Computed values

| compound | symmetry | system | method | result |
|---|---|---|---|---|
| Zn2MoO4(SeO3) | P21 | electrons | HSE06+SOC | Seebeck coefficient (1e+18 cm⁻³ doping, 600 K) -772 μV/K; Seebeck coefficient (1e+19 cm⁻³ doping, 600 K) -574 μV/K; Seebeck coefficient (1e+20 cm⁻³ doping, 600 K) -377 μV/K; Seebeck coefficient (1e+21 cm⁻³ doping, 600 K) -184 μV/K |
| alpha-CrPO4-type SrCo₂FeP₃O₁₂ | - | - | r²SCAN+U | averaged Sr self-IFC 87 N/m; averaged Co self-IFC 183 N/m; averaged Fe self-IFC 265 N/m; averaged P self-IFC 980 N/m; averaged O self-IFC 334 N/m |